Calculated properties

Formula, System, Method, Remark, Result
"1T-HfS2 monolayer, free-standing, with adjacent upper-face and lower-face S vacancies at minimum separation and one Cd atom", at the relaxed adatom position, r2SCAN+rVV10, this method missed its lab check, absolute out-of-plane displacement from the sheet mid-plane 2.06 Å
one Br atom on free-standing graphene with a divacancy rebuilt as three pentagons and three heptagons, atom at the site where it lands, r2SCAN+rVV10, -, distance from the centre plane of the sheet 2.29 Å; QTAIM charge of Br -0.18 e; on-site magnetic moment of Br within the PAW radius 0.00 μB; d_min(guest Br–sheet C) 2.12 Å; displacement of the most displaced sheet atom 0.30 Å; net spin magnetic moment μ_s 0.00 μB
one O atom on free-standing graphene with a four-atom hole (one C and its three neighbours) whose 6 rim atoms each carry one H, atom at the site where it lands, r2SCAN+rVV10, -, distance from the centre plane of the sheet 0.21 Å; QTAIM charge of O -1.06 e; on-site magnetic moment of O within the PAW radius 0.00 μB; d_min(guest O–sheet C) 1.45 Å; displacement of the most displaced sheet atom 2.22 Å; net spin magnetic moment μ_s 0.00 μB
one Ne atom on free-standing monolayer 1H-MoS2 with a vacancy of one Mo and all its six S neighbours, in the van der Waals well, r2SCAN+rVV10, -, distance from the centre plane of the sheet 2.86 Å; radial distance from the surface normal through the defect centre 0.05 Å; QTAIM charge of Ne -0.02 e; d_min(guest Ne–sheet S) 3.59 Å; d_min(guest Ne–sheet Mo) 4.18 Å; displacement of the most displaced sheet atom 0.00 Å
individual S atom on a suspended single-layer h-BN membrane with an isolated boron monovacancy, permeation TS, r2SCAN+rVV10, -, distance from the centre plane of the sheet 0.12 Å; QTAIM charge of S 0.92 e; on-site magnetic moment of S within the PAW radius 0.09 μB; d_min(guest S–sheet N) 1.66 Å; displacement of the most displaced sheet atom 1.70 Å; sheet distortion energy ΔE_dist 1.05 eV
one Ca atom on free-standing monolayer 1H-MoS2 with Nb in place of one Mo, at the transition state for passing through, r2SCAN+rVV10, -, absolute out-of-plane displacement from the sheet mid-plane 0.00 Å; QTAIM charge of Ca 1.20 e; Ca magnetic moment (Hirshfeld) 0.05 μB; total spin moment M_tot 1 μB; r_min(Ca–Mo) 2.31 Å; r_min(Ca–S) 2.45 Å
isolated In atom on a suspended pristine 1H-WSe2 monolayer, at the preferred binding site, r2SCAN+rVV10, -, absolute out-of-plane displacement from the sheet mid-plane 4.11 Å; QTAIM charge of In 0.44 e; In magnetic moment (Hirshfeld) 0.34 μB; total spin moment M_tot 1 μB; r_min(In–Se) 2.97 Å
"1T-PtS2 monolayer, free-standing, with adjacent upper-face and lower-face S vacancies at minimum separation and one Nb atom", at the preferred binding site, r2SCAN+rVV10, "at its deepest site the atom has taken the place of one Pt, which it pushed off; a lower state that displaces an atom of the sheet isn't counted", absolute out-of-plane displacement from the sheet mid-plane 0.19 Å; QTAIM charge of Nb 1.85 e; Nb magnetic moment (Hirshfeld) 0.05 μB; total spin moment M_tot 1 μB; r_min(Nb–Pt) 2.40 Å; r_min(Nb–S) 2.42 Å